Simulation summary

With DFT-PBEsol, we obtain for a neutral V$_{\mathrm{Ta}}$ center in orthorhombic TaLa$_2$N$_3$O (space group Immm, no. 71) (supercell of 35 atoms) (remark: doubtful: the cell isn't fully relaxed) a computed maximum gap around the Fermi energy of 1.110 eV and a computed occupied-unoccupied gap of 0.000 eV. Calculations on the (0 0 1) surface of orthorhombic Ru$_6$V$_5$Mg (space group Immm, no. 71) (slab thickness = 6.3 Å) with DFT-HSE06 yield a near-Fermi-level density of states (DOS, window half-width ≈ 0.2 eV) of 0.700 states/eV per atom. Calculations on monoclinic ZrY$_5$N$_6$ (space group C2/m, no. 12) with TASK yield a near-Fermi-level density of states (DOS, window half-width ≈ 0.4 eV) of 0.120 states/eV per atom. Calculations on a Pd$_{\mathrm{Rh}}$ center in trigonal AgRh$_2$Sr$_6$ (space group P-31m, no. 162) (16.7% Pd doping) with DFT-PBEsol yield a near-Fermi-level density of states (DOS, window half-width ≈ 0.4 eV) of 0.574 states/eV per atom. Calculations on Sc2Au3In (space group P-3m1) with DFT-r2SCAN yield a lattice parameter along the a axis of 4.761 Å and a cell parameter along the c axis of 11.82 Å. With DFT-HSE06, we obtain for a neutral V$_{\mathrm{Sn}}$ center in monoclinic SnCa$_2$GeSe$_4$ (space group P2/m, no. 10) (supercell of 32 atoms) a computed maximum gap around the Fermi energy of 1.508 eV and a computed occupied-unoccupied gap of 0.432 eV. Calculations on a (110) slab of ZnPd$_2$Fe (thickness: approx. 8 Å) with TM yield a vacuum work function of 4.68 eV. Calculations on the (10-10) surface of hexagonal Ir$_3$Nb (space group P6$_3$/mmc, no. 194) (slab thickness = 9.6 Å) with TM yield a near-Fermi-level density of states (DOS, window half-width ≈ 0.2 eV) of 0.862 states/eV per atom. Calculations on the (1 0 0) surface of orthorhombic In$_4$TlI$_5$ (space group Immm, no. 71) (slab thickness = 7.2 Å) with DFT-HSE06 yield a CBM depth below vacuum of 3.28 eV. With DFT-r2SCAN, we obtain for the (11-20) surface of trigonal ordered Hf$_{0.75}$Ti$_{0.25}$P (space group P3m1, no. 156) (slab thickness = 3.6 Å) a nearest-neighbor distance averaged over all atoms of 2.476 Å, a height difference between the highest and lowest nuclei in the film of 2.408 Å and a shortest interatomic distance of 2.415 Å. Calculations on a neutral Ca interstitial in Ca6RhPt (space group Amm2) (24-atom cell, from the pure elements) with DFT-HSE06 (remark: doubtful: it includes the strain energy of another functional's geometry) yield an energy of formation of 2.50 eV. Calculations on a neutral Mo$_{\mathrm{W}}$ center (site 3 of 3) in monoclinic Mo$_2$W$_4$C$_3$ (space group Cm, no. 8) (supercell of 27 atoms) with DFT-r2SCAN yield a near-Fermi-level density of states (DOS, window half-width ≈ 0.4 eV) of 0.558 states/eV per atom. With DFT-PBEsol, we obtain for a Li$_{\mathrm{Pd}}$ center (site 2 of 4) in tetragonal Pd$_9$Mn$_2$Y (space group P4/mmm, no. 123) (1 of 18 replaced) (remark: not the ground state) a near-Fermi-level density of states (DOS, window half-width ≈ 0.4 eV) of 0.678 states/eV per atom, a degree of spin polarisation around E$_F$ of 7.12 %, a total magnetic moment per cell of 16.74 μ_B and a maximum atom-resolved spin moment of 3.896 μ_B. Calculations on a neutral Bi$_{\mathrm{i}}$ center in monoclinic BiLaNa$_2$Te$_4$ (space group P2/m, no. 10) (supercell of 32 atoms) with DFT-PBEsol (remark: doubtful: the moment doesn't fit the electron count, so bands are partly filled on this k-mesh) yield a total magnetic moment per cell of 0.666 μ_B and a maximum atom-resolved spin moment of 0.132 μ_B. Calculations on the (001) surface of CrPd3Au (space group C2/c) (9.0 Å film) with DFT-r2SCAN (remark: not the ground state; doubtful: it includes the strain energy of another functional's geometry) yield a surface energy of 1.30 J m⁻². Calculations on cubic Ti$_3$Sb (space group Pm-3m, no. 221) with DFT-HSE06 yield a near-Fermi-level density of states (DOS, window half-width ≈ 0.2 eV) of 0.758 states/eV per atom and an average v$_F$ of 4.236 10⁵ m/s. Calculations on the (1 1 0) surface of orthorhombic CuNiY (space group Pmma, no. 51) (slab thickness = 9.4 Å) with optPBE-vdW (remark: doubtful: it includes the strain energy of another functional's geometry) yield a surface energy of 1.36 J m⁻². With DFT-r2SCAN, we obtain for the (0 0 1) surface of orthorhombic RhGeTe (space group Pbca, no. 61) (slab thickness = 11.5 Å) a nearest-neighbor distance averaged over all atoms of 2.485 Å, a height difference between the highest and lowest nuclei in the film of 9.957 Å and a shortest interatomic distance of 2.355 Å. With r2SCAN+SOC, we obtain for the (1 1 1) surface of cubic IrCa$_6$Sr$_2$ (space group Fm-3m, no. 225) (slab thickness = 13.0 Å) (remark: doubtful) a near-Fermi-level density of states (DOS, window half-width ≈ 0.2 eV) of 0.844 states/eV per atom. With DFT-PBEsol, we obtain for triclinic In$_2$Ba$_4$TeSe$_7$ (space group P1, no. 1) an average volume per atom of 31.4 Å^3/atom. Calculations on a Zn$_{\mathrm{Al}}$ center in B1 AlN (1 of 16 replaced) with PET-OMat-S (machine-learned potential) yield a substitutional energy of 4.12 eV. Calculations on the (0 1 0) surface of orthorhombic MnTlCl$_3$ (space group Pnma, no. 62) (slab thickness = 7.5 Å) with DFT-HSE06 yield a CBM depth below vacuum of 2.64 eV. With DFT-r2SCAN, we obtain for cubic Rh$_3$Ir (space group Pm-3m, no. 221) a lattice parameter along the a axis of 3.810 Å, a mass density of 15.04 g/cm3, a nearest-neighbor distance averaged over all atoms of 2.694 Å and a shortest interatomic distance of 2.694 Å. With DFT-HSE06, we obtain for the (1 0 0) surface of tetragonal AlGaBaTe$_4$ (space group P4/nbm, no. 125) (slab thickness = 16.8 Å) a surface energy of 0.18 J m⁻². Calculations on monoclinic CuNi$_2$Te$_2$S$_4$ (space group Cm, no. 8) with r2SCAN+rVV10 (remark: doubtful: it includes the strain energy of another functional's geometry) yield a ΔH$_f$ of -0.23 eV per atom. Calculations on a neutral V$_{\mathrm{Si}}$ center (site 3 of 6) in tetragonal Si$_5$C (space group P-4m2, no. 115) (supercell of 48 atoms) with DFT (LDA) (remark: doubtful) yield a near-Fermi-level density of states (DOS, window half-width ≈ 0.4 eV) of 0.142 states/eV per atom. With DFT-PBEsol, we obtain for hexagonal Au$_6$Sr$_2$Ba (space group P6/mmm, no. 191) a lowest Γ-point phonon frequency excluding acoustic modes (imaginary reported as negative) of 30.36 cm^-1. With DFT-PBEsol, we obtain for the (010) surface of BaPtAuBiSb (space group P21/m) (9.6 Å film) a surface energy of 0.66 J m⁻². With DFT-HSE06, we obtain for the (0 1 0) surface of orthorhombic W$_3$Ti (space group Immm, no. 71) (slab thickness = 8.9 Å) a near-Fermi-level density of states (DOS, window half-width ≈ 0.2 eV) of 0.730 states/eV per atom. Calculations on the (0 1 0) surface of monoclinic MnIr$_2$Te$_6$ (space group C2/m, no. 12) (slab thickness = 7.9 Å) with HSEsol yield a total magnetic moment per atom of 0.42 μB/atom. With N12, we obtain for tetragonal Ga$_3$Ni$_2$Mn (space group P4/mmm, no. 123) a near-Fermi-level density of states (DOS, window half-width ≈ 0.2 eV) of 0.485 states/eV per atom, a degree of spin polarisation around E$_F$ of -6.39 % and a maximum atom-resolved spin moment of 2.368 μ_B. Calculations on rhombohedral PdMgSrBa (space group R3m, no. 160) with TASK yield a near-Fermi-level density of states (DOS, window half-width ≈ 0.2 eV) of 0.587 states/eV per atom.